Computed values

At the HSE06 level, Al migration by the interstitial mechanism in LiTaO3 (space group R3c) (rhombohedral, charge +3) shows a migration barrier (within the (0 0 1) plane) of 2.39 eV.
According to PBE0, a nearest-neighbor Zn_{Al}–V_{Al} pair in 2H-AlN (remark: Zn_Al–v_Al can rearrange into a lower defect; v_Al can rearrange into a lower defect) has a binding energy (positive if they attract) (Zn_Al(-1) + v_Al(+1) → Zn_Al–v_Al(0)) of 0.56 eV, a binding energy (positive if they attract) (Zn_Al(-1) + v_Al(0) → Zn_Al–v_Al(-1)) of 0.04 eV, a binding energy (positive if they attract) (Zn_Al(-1) + v_Al(-1) → Zn_Al–v_Al(-2)) of -0.23 eV and a binding energy (positive if they attract) (Zn_Al(-1) + v_Al(-2) → Zn_Al–v_Al(-3)) of -0.79 eV.
According to r2SCAN with HSE06 band edges, V_{S} in tetragonal MgCu₂SiS₄ (space group #121) (in the growth regime where the defect forms most readily) has a formation energy with Fermi level at valence band top (charge +2) of 1.31 eV, a formation energy with Fermi level at valence band top (charge +1) of 2.29 eV, a formation energy with Fermi level at valence band top (charge 0) of 2.48 eV, a formation energy with Fermi level at valence band top (charge -1) of 4.86 eV, a formation energy with Fermi level at valence band top (charge -2) of 7.41 eV and a formation energy with Fermi level at valence band top (charge -3) of 11.08 eV.
At the r2SCAN on a learned potential's paths level, vacancy-mediated Ag self-diffusion in wurtz-stannite GaCd₂AgS₄ (ion charge: 1, path: the easiest that leads in all three directions) shows a migration barrier in all three directions of 1.80 eV.
According to r2SCAN, the (101) face of tetragonal SnMnCa (space group #129) (terminated by Sn over Mn) has an outer atoms move out from slab middle (Sn) of -0.08 Å.
According to r2SCAN+rVV10, monoclinic AuBa₆N₂ (space group #12) has a formation energy of -0.5 eV per atom.
According to r2SCAN, monoclinic V₅La₄Si₄O₂₂ (space group #12) has a calculated band gap of 0.0 eV.
According to r2SCAN+rVV10, V_{O} (q = 0) in monoclinic C₉H₁₇NO₆ (space group #4) (Wyckoff 2a, (x, y, z) = (0.04, 0.38, 0.4), O-rich chemical potentials) has a unrelaxed formation energy of 5.49 eV and a change of net moment of 0.0 μB.
According to HSE06, V_{Se} in tetragonal GaAgSiSe₄ (space group #82) has a transition level above valence band (+2/0) of 0.57 eV, a transition level below conduction band (+2/0) of 2.07 eV, a transition level above valence band (0/-1) of 1.52 eV, a transition level below conduction band (0/-1) of 1.12 eV, a transition level above valence band (-1/-2) of 2.00 eV and a transition level below conduction band (-1/-2) of 0.64 eV.
According to r2SCAN, a random alloy of Hf0.875Cr0.125O2 (space group P21/c) has a mean sizes of spin moments in atomic spheres (Cr) of 1.68 μB.
According to r2SCAN, V_{O} (q = 0) in monoclinic Bi₂Se₃O₁₀ (space group #15) (8f site at (0.09, 0.01, 0.3), O-rich conditions) has a formation energy of 0.8 eV.
According to r2SCAN, anti-ThCr2Si2-type BiGd₂O₂ has a sizes of spin moments (with spin-orbit coupling, Gd) of 6.82 μB.
According to r2SCAN+rVV10 with HSE06 band edges, O vacancy in beta-PbO (space group Pbcm) (remark: further charges may be stable) has a zero phonon line (hole capture at charge 0) of 1.87 eV, a relaxation energy (hole capture at charge 0) of 0.48 eV, a mean phonon energy (hole capture at charge 0) of 33 meV, a lower bound on the Huang Rhys factor (hole capture at charge 0) of 14.6, a classical barrier to nonradiative capture (hole capture at charge 0) of 1.03 eV and an emission peak if radiative (hole capture at charge 0) of 1.40 eV.
According to r2SCAN, the (111) face of D03 Co₃Fe (terminated by a half layer of Fe over Co) has a tensile surface stress averaged over directions of 2.2 N/m.
According to r2SCAN, a disordered solid solution of FeₓMn₁₋ₓAl₆ (x = 0.75) (space group #63) has a mean sizes of spin moments in atomic spheres (Fe) of 0.17 μB and a mean sizes of spin moments in atomic spheres (Mn) of 1.01 μB.
At the r2SCAN level, the (110) surface of Sr4Ir6O19 (space group I23) (ending in O over Sr2O3) shows a work function of 4.8 eV.